AlB2P2As (I-4m2), +1.5% biaxial strain in the (100) plane | PET-OMat-S (machine-learned potential) | V/N 15.7 Å³ per atom
NbLu<sub>3</sub>O<sub>7</sub> (Cmcm, orthorhombic) | HSE06 | V/N 12.6 Å³ per atom
SrScPt2Ga2 (P-3m1) | PET-MAD-S 1.6 (machine-learned potential) | V/N 20.7 Å³ per atom
CdHg3Te3Se (Cm) | PET-OMat-S (machine-learned potential) | V/N 35.2 Å³ per atom